First-principles data

At the HSE06 ΔSCF on r2SCAN+rVV10 geometries level, a C atom (in a molecule with no bond to the surface; bonded to 3 H and Si; one of 3 alike) of intact adsorbed SiMe3(OH) on amorphous SiO2 with 4.1 OH per nm² (coverage 0.69 per nm²) (remark: its lab check passed, but had no case like this; one small patch, and a learned potential made the glass; the surface is metastable, as it has a lower form) shows a binding energy Eb of the carbon 1s level with respect to the vacuum level of the surface without adsorbates (calibrated to one measured line) of 289.45 eV. At the HSE06 ΔSCF on r2SCAN+rVV10 geometries level, a C atom (bonded to H and 2 C; one of 4 alike) of intact adsorbed benzotriazole on clean monoclinic HfO2(-111) slab (0.76 nm⁻² coverage) (remark: its lab check passed, but had no case like this; at best metastable, as a reacted form is lower; less sure, as electrons probably drifted into a level that the hole pulls down) shows a binding energy Eb of the carbon 1s level with respect to the vacuum level of the surface without adsorbates (calibrated to one measured line) of 290.96 eV. At the r2SCAN ΔSCF on r2SCAN+rVV10 geometries level, a C atom (in C12H33HfN4; bonded to 3 H and N; one of 4 alike) of reacted Hf(NEtMe)4 (turned into C12H33HfN4 (with H from the slab, on Ga and O)) on amorphous InGaZnO4 with 6.9 OH per nm² (coverage 0.43 per nm²) (remark: its lab check passed, but had no case like this; one small patch, and a learned potential made the glass; the surface is metastable, as it has a lower form; other products may be lower) shows a binding energy Eb of the carbon 1s level with respect to the vacuum level of the surface without adsorbates (calibrated to one measured line) of 290.07 eV. At the PBEsol ΔSCF on r2SCAN+rVV10 geometries level, a C atom (in C3H9Si; bonded to 3 H and Si; one of 3 alike) of reacted SiMe3Cl (split into C3H9Si (on O) and Cl (on Zr)) on clean monoclinic ZrO2(001) slab (0.93 nm⁻² coverage) (remark: its lab check passed, but had no case like this; the surface is metastable, as it has a lower form; other products may be lower) shows a binding energy Eb of the carbon 1s level with respect to the vacuum level of the surface without adsorbates (calibrated to one measured line) of 289.28 eV. According to HSE06 ΔSCF on r2SCAN+rVV10 geometries, a C atom (in a molecule with no bond to the surface; bonded to 3 H and N; one of 6 alike) of intact adsorbed SiH(NMe2)3 on hydroxylated α-Al2O3 (0001) facet with bridge-bonded OH at a surface concentration of 15.3/nm² (0.73 nm⁻² coverage) (remark: its lab check passed, but had no case like this) has a binding energy Eb of the carbon 1s level with respect to the vacuum level of the surface without adsorbates (calibrated to one measured line) of 289.75 eV. At the r2SCAN ΔSCF on r2SCAN+rVV10 geometries level, a C atom (in C4H13N2Si; bonded to 2 H, N and C; one of 2 alike) of the adsorbed product of the step N-SiH2(NEt2)* + NH2 → N-SiH(NH2)(NEt2)* + H (earlier: SiH2(NEt2)2 binds at N-H and loses NEt2 as HNEt2) on β-Si3N4(0001) surface with 6.0 NH2 and 6.0 NH groups per nm² (0.67 nm⁻² coverage) (remark: its lab check passed, but had no case like this; the product may have lower forms) shows a binding energy Eb of the carbon 1s level with respect to the vacuum level of the surface without adsorbates (calibrated to one measured line) of 289.95 eV. At the HSE06 ΔSCF on r2SCAN+rVV10 geometries level, a C atom (bonded to 2 H, O and C) of intact adsorbed EtOH on AlN(0001) with 0.75 F per top-layer Al atom (1.00 nm⁻² coverage) (remark: its lab check passed, but had no case like this; the slab has an unscreened polarization field; the slab's own field lowers the top's lines by roughly 0.55 eV against the substrate's; a bond of the surface opens) shows a binding energy Eb of the carbon 1s level with respect to the vacuum level of the surface without adsorbates (calibrated to one measured line) of 292.72 eV. At the HSE06 ΔSCF on r2SCAN+rVV10 geometries level, a C atom (bonded to 3 H and N; one of 2 alike) of intact adsorbed SiMe3(NMe2) on clean (10-10)-oriented GaN surface (1.01 nm⁻² coverage) (remark: its lab check passed, but had no case like this; at best metastable, as a reacted form is lower) shows a binding energy Eb of the carbon 1s level with respect to the vacuum level of the surface without adsorbates (calibrated to one measured line) of 290.98 eV. According to r2SCAN ΔSCF on r2SCAN+rVV10 geometries, a C atom (in C5O5W; bonded to O and W; one of 5 alike) of reacted W(CO)6 (split into C5O5W (on Ge) and CO (on Ge)) on p(2×2) asymmetric-dimer reconstruction of clean Ge(100) (0.78 nm⁻² coverage) (remark: its lab check passed, but had no case like this; other products may be lower; less sure, as electrons probably drifted into a level that the hole pulls down) has a binding energy Eb of the carbon 1s level with respect to the vacuum level of the surface without adsorbates (calibrated to one measured line) of 291.08 eV. According to HSE06 ΔSCF on r2SCAN+rVV10 geometries, a C atom (bonded to 2 H, C and Al; one of 3 alike) of intact adsorbed AlEt3 on Si(100)-(2×1):F with F–Si–Si–F dimers (0.85 nm⁻² coverage) (remark: its lab check passed, but had no case like this; at best metastable, as a reacted form is lower) has a binding energy Eb of the carbon 1s level with respect to the vacuum level of the surface without adsorbates (calibrated to one measured line) of 288.30 eV. At the PBEsol ΔSCF on r2SCAN+rVV10 geometries level, a C atom (in C11H10Co2O5; bonded to 2 C and 2 Co) of the adsorbed product of the step CCTBA → CO* + C11H10Co2O5* (CCTBA dissociates at its Co-C bond) on bare (111)-oriented aluminum surface (0.91 nm⁻² coverage) (remark: its lab check passed, but had no case like this; the product may have lower forms; a charge-transfer final state, so the main line may lie higher) shows a C 1s BE (vs. EF, one-point calibration to experiment) of 284.47 eV. At the r2SCAN ΔSCF on r2SCAN+rVV10 geometries level, a C atom (bonded to 3 H and O; one of 3 alike) of intact adsorbed Si(nPr)(OMe)3 on bare (0001)-oriented ruthenium surface (0.63 nm⁻² coverage) (remark: its lab check passed, but had no case like this) shows a C 1s BE (vs. EF, one-point calibration to experiment) of 286.45 eV. According to HSE06 ΔSCF on r2SCAN+rVV10 geometries, a C atom (bonded to O and 2 C, and to Ge of the surface) of intact adsorbed acetylacetone (enol) on bare Si0.5Ge0.5(100), with buckled dimers (p(2×2)) (coverage 0.82 per nm²) (remark: one random arrangement of the alloy) has a binding energy Eb of the carbon 1s level with respect to the vacuum level of the surface without adsorbates (calibrated to one measured line) of 290.52 eV. At the PBEsol ΔSCF on r2SCAN+rVV10 geometries level, a C atom (bonded to 3 H and N; C-N 1.47 Å; one of 4 alike) of intact adsorbed Sn(NMe2)4 on bare TiSi2 (001) substrate (C54 phase) (0.64 nm⁻² coverage) (remark: its lab check passed, but had no case like this; the thin slab distorts; the surface is metastable, as it has a lower form; partly dissociated, with a bond stretched by over 18%; at best metastable, as a reacted form is lower) shows a C 1s BE (vs. EF, one-point calibration to experiment) of 285.38 eV. At the PBEsol ΔSCF on r2SCAN+rVV10 geometries level, a C atom (bonded to H and 2 C, and to 2 Mo of the surface; one of 3 alike) of intact adsorbed MgCp2 on bare Mo(110) (coverage 0.89 per nm²) (remark: its lab check passed, but had no case like this; partly dissociated, with a bond stretched by over 18%) shows a C 1s BE (vs. EF, one-point calibration to experiment) of 284.28 eV. According to RPBE ΔSCF on r2SCAN+rVV10 geometries, a C atom (bonded to 3 H and N; one of 2 alike) of intact adsorbed SiH3(NMe2) on (2×2) phase of fcc-site O on Ir(111) at 1/4 ML coverage (0.98 nm⁻² coverage) (remark: its lab check passed, but had no case like this; at best metastable, as a reacted form is lower) has a C 1s BE (vs. EF, one-point calibration to experiment) of 285.12 eV. According to RPBE ΔSCF on r2SCAN+rVV10 geometries, a C atom (in C5H14NSi; bonded to 3 H and Si; one of 3 alike) of reacted SiMe3(NMe2) (split into C5H14NSi (on Ti) and H (on Ti)) on bare Ti(0001) (coverage 0.84 per nm²) (remark: its lab check passed, but had no case like this; other products may be lower; the hole is probably overscreened in this small cell; a charge-transfer final state, so the main line may lie higher) has a C 1s BE (vs. EF, one-point calibration to experiment) of 285.24 eV. According to r2SCAN ΔSCF on r2SCAN+rVV10 geometries, a C atom (bonded to 3 H and C) of intact adsorbed EtSH on pristine (010) facet of β-phase Ga2O3 (0.73 nm⁻² coverage) (remark: its lab check passed, but had no case like this; the surface is metastable, as it has a lower form; at best metastable, as a reacted form is lower) has a binding energy Eb of the carbon 1s level with respect to the vacuum level of the surface without adsorbates (calibrated to one measured line) of 290.94 eV. At the r2SCAN ΔSCF on r2SCAN+rVV10 geometries level, a C atom (in C8H19O3Ti; bonded to 3 H and C; one of 6 alike) of the adsorbed product of the step O-Ti(OtBu)3* + H2O → O-Ti(OH)(OtBu)2* + tBuOH (earlier: Ti(OtBu)4 binds at O-H and loses OtBu as tBuOH) on surface-hydroxylated anatase TiO2(001) (4.7 OH_t/nm²) (0.78 nm⁻² coverage) (remark: its lab check passed, but had no case like this; the real surface's full reconstruction is left out; the product may have lower forms) shows a binding energy Eb of the carbon 1s level with respect to the vacuum level of the surface without adsorbates (calibrated to one measured line) of 290.13 eV. According to PBEsol ΔSCF on r2SCAN+rVV10 geometries, a C atom (in C7H19N2Sn; bonded to 3 H and N; one of 4 alike) of the adsorbed product of the step O-H* + Sn(iPr)(NMe2)3 → O-Sn(iPr)(NMe2)2* + HNMe2 on hydroxylated wurtzite ZnO(0001), with 5.6 bridging OH per nm² (coverage 0.92 per nm²) (remark: its lab check passed, but had no case like this; the slab has an unscreened polarization field; the slab's own field lowers the top's lines by roughly 0.2 eV against the substrate's; the product may have lower forms) has a binding energy Eb of the carbon 1s level with respect to the vacuum level of the surface without adsorbates (calibrated to one measured line) of 288.84 eV. At the PBEsol ΔSCF on r2SCAN+rVV10 geometries level, a C atom (in C2H5; bonded to 3 H and C; one of 2 alike) of the adsorbed product of the step ZnEt* → Zn* + Et* (earlier: ZnEt2 dissociates at its bond to Et) on bare Pt(111) (coverage 0.94 per nm²) (remark: its lab check passed, but had no case like this; the program warned about the relaxation's electronic state; the product may have lower forms) shows a C 1s BE (vs. EF, one-point calibration to experiment) of 283.65 eV. At the HSE06 ΔSCF on r2SCAN+rVV10 geometries level, a C atom (in C13H17HfO; bonded to 3 H and C; one of 2 alike) of reacted Hf(MeCp)2Me(OMe) (split into C13H17HfO (on O) and CH3 (on Cu)) on clean (111)-oriented Cu2O surface (0.81 nm⁻² coverage) (remark: its lab check passed, but had no case like this; another termination may be more stable; the surface is metastable, as it has a lower form; includes a rearrangement of the slab; other products may be lower) shows a binding energy Eb of the carbon 1s level with respect to the vacuum level of the surface without adsorbates (calibrated to one measured line) of 290.22 eV. According to PBEsol ΔSCF on r2SCAN+rVV10 geometries, a C atom (in CH3; bonded to 3 H, and to Si of the surface) of reacted InMe3 (split into CH3In (on C and Si), CH3 (on Si) and CH3 (on C)) on clean 4H-SiC(11-20) surface (0.93 nm⁻² coverage) (remark: its lab check passed, but had no case like this; other products may be lower) has a binding energy Eb of the carbon 1s level with respect to the vacuum level of the surface without adsorbates (calibrated to one measured line) of 288.76 eV and a XPS chemical shift of C 1s from the substrate component of 0.66 eV. At the r2SCAN ΔSCF on r2SCAN+rVV10 geometries level, a C atom (in C6H18N3Si; bonded to 3 H and N; 5.1 Å above the adsorbate-free surface's top heavy atom; one of 5 alike) of reacted SiH(NMe2)3 (split into C6H18N3Si (on Ta) and H (on Ta)) on bare (110)-oriented tantalum surface (0.81 nm⁻² coverage) (remark: its lab check passed, but had no case like this; other products may be lower; the hole is probably overscreened in this small cell; a charge-transfer final state, so the main line may lie higher) shows a C 1s BE (vs. EF, one-point calibration to experiment) of 286.27 eV.